Computed values

## a-Al2O3 (7.2 OH/nm²), C atom (bonded to 3 H and O; C-O 1.47 Å; one of 2 alike) of intact adsorbed SiPh(OMe)3, coverage 0.45 per nm²
r2SCAN on r2SCAN+rVV10 geometries results
remark: one small patch, and a learned potential made the glass; the surface is metastable, as it has a lower form
Bader charge of C (ground state): 0.43 e
Bader charge of C (with the core hole, counting its charge): -0.60 e
adsorbate's gain of Bader electrons with the core hole (which overstates the charge transfer): 0.09

## bare CoSi2(111), ending in a Si-Co-Si trilayer, C atom (in CH3; bonded to 3 H, and to Si and Co of the surface) of reacted InMe3 (split into CH3In (on Co and Si), CH3 (on Co and Si) and CH3 (on Si)), coverage 0.91 per nm²
r2SCAN on r2SCAN+rVV10 geometries results
remark: other products may be lower
Bader charge of C (ground state): -0.78 e
Bader charge of C (with the core hole, counting its charge): -1.39 e
adsorbate's gain of Bader electrons with the core hole (which overstates the charge transfer): 0.54

## (101) surface of α-cristobalite SiO2 with a single-silanol density of 4.9 nm⁻², C atom (in C8H21N2Sn; bonded to 3 H and C; one of 3 alike) of the adsorbed product of the step O-H* + Sn(tBu)(NMe2)3 → O-Sn(tBu)(NMe2)2* + HNMe2, coverage 0.61 per nm²
r2SCAN on r2SCAN+rVV10 geometries results
remark: the product may have lower forms
Bader charge of C (ground state): -0.05 e
Bader charge of C (with the core hole, counting its charge): -1.14 e
adsorbate's gain of Bader electrons with the core hole (which overstates the charge transfer): 0.07
range of the initial-state C 1s shifts over the like atoms (highest less lowest): 0.33 eV

## uncovered (110) face of tantalum, C atom (in C2H5Al; bonded to 2 H and Al, and to 3 Ta of the surface) of reacted AlMe3 (split into C2H5Al (on Ta), H (on Ta) and CH3 (on Ta)), coverage 0.81 per nm²
r2SCAN on r2SCAN+rVV10 geometries results
remark: other products may be lower
Bader charge of C (ground state): -1.22 e
Bader charge of C (with the core hole, counting its charge): -1.57 e
adsorbate's gain of Bader electrons with the core hole (which overstates the charge transfer): 0.83

## clean (111) surface of Cu2O, C atom (in C2H5; bonded to 2 H and C, and to O of the surface) of reacted GaEt3 (split into C4H10Ga (on O) and C2H5CuO (with CuO from the slab, with no bond to the surface)), coverage 0.81 per nm²
r2SCAN on r2SCAN+rVV10 geometries results
remark: another termination may be more stable; the surface is metastable, as it has a lower form; includes a rearrangement of the slab; other products may be lower
Bader charge of C (ground state): 0.49 e
Bader charge of C (with the core hole, counting its charge): -0.58 e
adsorbate's gain of Bader electrons with the core hole (which overstates the charge transfer): 0.62

## uncovered (110) face of tungsten, C atom (bonded to 3 C, and to W of the surface) of intact adsorbed benzaldehyde, coverage 0.88 per nm²
r2SCAN on r2SCAN+rVV10 geometries results
Bader charge of C (ground state): -0.19 e
Bader charge of C (with the core hole, counting its charge): -1.26 e
adsorbate's gain of Bader electrons with the core hole (which overstates the charge transfer): 0.89